Calculations on Zr4C2TeSe (P-6m2) with PBEsol yield a lowest optical phonon at the zone centre (negative if imaginary) of 97.59 cm⁻¹, a resistivity from phonons at 300 K (in the basal plane) of 15.06 μΩ cm, a resistivity from phonons at 300 K (along c) of 25.34 μΩ cm, an electron-phonon coupling constant λ of 0.173 and an electrons' mean free path at 300 K of 18.69 nm.
With PBEsol, we obtain for Al2GaAs3 (Imm2) a lowest optical phonon at the zone centre (negative if imaginary) of 80.18 cm⁻¹, a mean lattice thermal conductivity at 300 K of 39.61 W/(m K) and a mean lattice thermal conductivity at 300 K with a single isotope of each element of 39.97 W/(m K).
With PBEsol, we obtain for BeO (I4/m) a lowest optical phonon at the zone centre (negative if imaginary) of 239.6 cm⁻¹, a mean electronic relative permittivity of 2.833, a long-wavelength refractive index (mean over directions) of 1.683 and a birefringence (extraordinary less ordinary index) of 0.013. In the lab, BeO (alpha, P63mc) shows an electronic permittivity of 3 (300 K, approximate). In the lab, BeO (bromellite, P63mc) shows a refractive index of 1.728 (single crystal, birefringent) and a size of the birefringence of 0.015 (at 589 nm).
With PET-MAD-S 1.6 (machine-learned potential), we obtain for TiPbF6 (Fm-3m) (fixed CaTiF6 cell) a lowest optical phonon at the zone centre (negative if imaginary) of -135.7 cm⁻¹.
With PET-OMat-S (machine-learned potential), we obtain for RuTa5 (C2/m) a lowest optical phonon at the zone centre (negative if imaginary) of 113.0 cm⁻¹.
Calculations on Hg4Zn2Se5Te (P3m1) with PBEsol yield a lowest optical phonon at the zone centre (negative if imaginary) of 17.11 cm⁻¹.
Calculations on Zn2Ga2O5 (R3m) (+3% biaxial strain in the (10-10) plane, other dimensions held) with PBEsol yield a lowest optical phonon at the zone centre (negative if imaginary) of 62.33 cm⁻¹.
Calculations on AlMgCa (Imma) with PBEsol yield a lowest optical phonon at the zone centre (negative if imaginary) of 127.4 cm⁻¹, an electron-phonon coupling constant λ of 0.353 and an electrons' mean free path at 300 K of 8.928 nm.
With SevenNet-0 (machine-learned potential), we obtain for TiZnY2O6 (R-3) a lowest optical phonon at the zone centre (negative if imaginary) of 72.03 cm⁻¹.
With SevenNet-l3i5 (machine-learned potential), we obtain for CdCaPH (R-3m) a lowest optical phonon at the zone centre (negative if imaginary) of 64.71 cm⁻¹.
With HISS, we obtain for Ta2SrBa3O9 (P-3m1) (+1.2% (10-10) biaxial strain) a lowest optical phonon at the zone centre (negative if imaginary) of -85.71 cm⁻¹.
Calculations on Ba4AsSe2I (P2/m) with PET-MAD-S 1.6+D3(BJ) (machine-learned potential) yield a lowest optical phonon at the zone centre (negative if imaginary) of 42.50 cm⁻¹.
With r2SCAN, we obtain for kesterite-type CZTSe ((100) in-plane biaxial strain of +1%, no out-of-plane cell relaxation) a lowest optical phonon at the zone centre (negative if imaginary) of 62.58 cm⁻¹.
Calculations on Ag2SrSiS4 (I222) with PBEsol yield a lowest optical phonon at the zone centre (negative if imaginary) of 51.69 cm⁻¹.
Calculations on MgSc2Se4 (R-3m) with r2SCAN+D3(BJ) yield a lowest optical phonon at the zone centre (negative if imaginary) of 20.29 cm⁻¹.
With r2SCAN, we obtain for Co7Rh (Fm-3m) (fixed RhCu7 cell) a lowest optical phonon at the zone centre (negative if imaginary) of 118.0 cm⁻¹.